Simulation summary

* C10F8 (P21/c), P = 1 GPa: optB86b-vdW calculated band gap 2.96 eV